DFT results

Crystal & Symmetry & Method & Mean distance from Ta to its 15 nearest neighbours [Å] \\
\hline
TaNb3Mn2 & Fmm2 & DFT-r2SCAN & 3.035 \\